Calculated properties

Crystal & Symmetry & Method & Remark & Result \\
\hline
Sc3BiSe6 & Pm & rVV10 & without LO-TO splitting & ω_max(Γ) 268 cm⁻¹ \\
Ga2Al2As3P & Fmm2 & PET-MAD-S 1.6 (machine-learned potential) & - & formation energy per atom -0.5 eV atom⁻¹ \\